Computed values

At the BLYP level, NiCuAl2 [P4mm] shows a formation energy of -0.3 eV per atom.